Calculations on a freestanding (001)-oriented monoclinic Hf0.5Zr0.5O2 (P21/c) thin film with a thickness of 6 cation layers (Hf and Zr in alternate planes, 2×1 cell, bare, doped with 1 Si for Hf per 53 Å² cell, dopants in the middle layers) with one-shot HSE06 on r2SCAN+rVV10 orbitals and geometries (remark: not checked against measurements) yield a Si solution energy E_sol (α-cristobalite as source, monoclinic HfO2 as by-product) of 1.514 eV per Si.